Computed values

Within r2SCAN, Rb2Na2Se (R-3m, rhombohedral) is found to have a magnetization M of 0.0 μB per atom.

NiBi2 (Fm-3m, cubic) was studied in optB88-vdW, where its magnetization M equals 0.0 μB per atom.

Within HSE06+D3, Ga6W7(PO4)6Te14 (P3, trigonal) is found to have a magnetization M of 0.0 μB per atom.

AcBr3 (R-3c, rhombohedral) was studied in r2SCAN, where its magnetization M equals 0.0 μB per atom.

Within OFR2, FeCo2Be (Fm-3m, cubic) is found to have a magnetization M of 1.1 μB per atom.

Within r2SCAN, Y3MgAs3Te (I-43m) is found to have a magnetization M of 0.0 μB per atom.

SrPtH4 (P4/mmm, tetragonal) was studied in r²SCAN+rVV10, where its magnetization M equals 0.0 μB per atom.

SrSnTe2 (C2/m, monoclinic) was studied in r2SCAN, where its magnetization M equals 0.0 μB per atom.

CsKI2 (P4/nmm, tetragonal) was studied in r²SCAN+rVV10, where its magnetization M equals 0.0 μB per atom.

Within r²SCAN+rVV10, KGaGeAs2 (R3m, rhombohedral) is found to have a magnetization M of 0.0 μB per atom.

Within r²SCAN+rVV10, Au3AsS3 (P-3m1, trigonal) is found to have a magnetization M of 0.0 μB per atom.

Within r2SCAN, ScCo2Si2 (I4/mmm, tetragonal) is found to have a magnetization M of 0.0 μB per atom.

Sc3Ru4In (Im-3m, cubic) was studied in r2SCAN (remark: the magnetic order is undecided), where its magnetization M equals 0.1 μB per atom.

Within r2SCAN, BaEuF4 (P21/m, monoclinic) (remark: the magnetic order is undecided) is found to have a magnetization M of 1.2 μB per atom.

InF2 (Fm-3m, cubic) was studied in r²SCAN+rVV10, where its magnetization M equals 0.0 μB per atom.

PbTe2 (Pa-3, cubic) was studied in r²SCAN+rVV10, where its magnetization M equals 0.0 μB per atom.